Computed values

Formula  Symmetry  System  Functional  Remark  Rigid ΔW_sep per P atom (doped minus pure crystal) [eV]  Maximum traction under rigid separation (estimated at the PBEsol peak-traction opening) [GPa]  Relative change in peak traction with respect to the pure crystal, estimated at the PBEsol peak opening [%]
Fe  Im-3m  (100) cleavage with P replacing Fe atoms at the fracture plane, 3.22 P per nm² or 1 per 4 primitive cells of the plane, neutral cell, cut between atomic planes 1.39 Å apart  r²SCAN on rescaled PBEsol geometries  not checked against measurements  -0.72  29.3  -9.2